Simulation summary

Formula, Space group, System, Functional, Result
Pt3S8, R-3, -, r²SCAN-L, ΔHf -0.20 eV/atom
tetragonal MgCuP, P4/nmm, -, PET-MAD-S 1.6 (machine-learned potential), G_Hill 47.87 GPa; VRH Young's modulus 122.7 GPa; elastic stiffness c11 175.7 GPa; elastic stiffness c12 33.82 GPa; elastic stiffness c13 66.77 GPa; elastic stiffness c33 156.6 GPa
trigonal SrBi2O6, P-31m, under biaxial strain of +1.5% in the (10-10) plane, PET-MAD-S 1.6 (machine-learned potential), ΔE vs. the undeformed cell 3.085 meV/atom; mean in-plane normal stress in the tension-positive convention 2.002 GPa
tetragonal PtPdSi4, P4/mmm, pressure: 15 GPa, LDA, N(E) within ~0.2 eV of EF 0.217 states/eV per atom